First-principles data

* CaMnCl4, sheet: LDA largest spin moment on one atom 4.798 μB
* MnCo3Ga4 (P4/mmm), Ir substituting for Co (8-fold site), 1 in 12: r2SCAN+rVV10 (remark: doubtful) largest spin moment on one atom 3.313 μB
* Ba₂LaO₆Ru (R3̄, #148), Zn_Ru, 1-in-4 replacement: r2SCAN (remark: not the ground state) largest spin moment on one atom 1.621 μB
* NpSbTe (P4/nmm, #129): HSE06 largest spin moment on one atom 3.780 μB